(100) NpOS surface (space group P4/nmm), 7.5 Å thick / r2SCAN (remark: doubtful: it includes the strain energy of another functional's geometry) / surface formation energy 0.72 J/m^2
MgZnGa4O8 (space group C2/m), neutral O vacancy (next to 3 Ga and 1 Zn), 28-atom cell, from the pure elements / r2SCAN / defect formation energy 5.09 eV
GeSi11Sn2 (space group Cm), neutral silicon vacancy (site 3 of 11), pure-element reservoirs, 42-atom supercell / PBEsol (remark: doubtful) / defect formation energy 1.26 eV
CuInSe2 (space group I-42m) / HSE06 / formation energy per atom -0.52 eV per atom [expt.: CuInSe2 (I-42d): formation enthalpy = -200 kJ/mol]
(10-10) NiSnY surface (space group P-62m), 6.2 Å thick / LDA (remark: doubtful: it includes the strain energy of another functional's geometry) / surface formation energy 1.64 J/m^2
(11-20) CuNiSr2 surface (space group R3m), 8.3 Å thick / PBEsol / N(E) within ~0.2 eV of EF 0.761 states/eV per atom
Au2Ba5O8 (space group I4/mmm), zinc at the gold position, 1 in every 4 substituted / r2SCAN / total magnetization of the cell 1 μB / max. atomic spin moment ms 0.186 μB
Bi3Ga2Mg3 (space group Fmmm) / r2SCAN / formation energy per atom 0.03 eV per atom